Simulation summary

Compound, Symmetry, System, Theory, Phonon frequency below which 50% of the heat is carried for a grain size of 100 nm [cm-1], Phonon frequency below which 90% of the heat is carried for a grain size of 100 nm [cm-1]
AlInO₃, R3̄, 300 K, r²SCAN, 101, 332
CoAgF₅, C2/c, 300 K, r²SCAN+U, 70, 348
olivine-type YNaGeO₄, -, 300 K, r²SCAN, 79, 190
Cd₂Ba₂O₂TeSe, P3m1, 300 K, r²SCAN+rVV10, 51, 124
SnBi₂CaO₈, Cmmm, 300 K, r²SCAN, 79, 204
NbGaBa₂O₆, Fm3̄m, 300 K, r²SCAN, 112, 321
MgZrNi2Sb2, I-42d, at 600 K, r²SCAN, 78, 148
Ba₄RbSb₃O, I4/mcm, 300 K, r²SCAN+rVV10, 42, 115
HoTeO₃Cl, Pnma, 600 K, r²SCAN, 43, 236
Ca₂Ge₃O₈, C2/m, 300 K, r²SCAN, 95, 300
Ca2MoN3, P-1, at 600 K, r²SCAN, 80, 376
Cu₄Tl₃NaTe₂O₁₂, C2/m, 300 K, r²SCAN, 144, 391
InAlCr2O6, R3, at 600 K, r²SCAN+U, 98, 303
D022 titanium trialuminide, -, 600 K, r²SCAN, 215, 301
manganese(III) fluoride, C2/c, 600 K, r²SCAN+U, 83, 330
Sn₂MnO₆, P4₂/mnm, 600 K, r²SCAN+U, 110, 258